Simulation summary

Within DFT (r2SCAN), FeIrRh₂ (I4̄m2, #119) is found to have an intraband plasma frequency of 2.71 eV, a root-mean-square Fermi velocity of 2.33 ×10⁵ m/s, a bulk resistivity × electron mean free path of 17.1 ×10⁻¹⁶ Ω m², a smallest principal plasma frequency of 2.65 eV, a maximum plasma energy ħω_p of 2.74 eV and an electrical resistivity times electron mean free path (ρ·λ) for transport along the best axis of 17.1 ×10⁻¹⁶ Ω m².